Calculated properties

1. m-HfO2, zirconium–indium complex (Zr_Hf–In_Hf), charge +1, spin 1, about C1 symmetry, nucleus: O with 3 Hf at 2.10 to 2.15 Å and 1 O at 2.32 Å, 5.05 Å from the atom with the most spin: HSE06 principal component of A(¹⁷O) with the smallest absolute value 1.53 MHz, intermediate-magnitude principal value of the ¹⁷O hyperfine tensor 2.02 MHz, oxygen-17 hyperfine interaction tensor eigenvalue farthest from zero -77.6 MHz, A_iso^core(¹⁷O) 22.6 MHz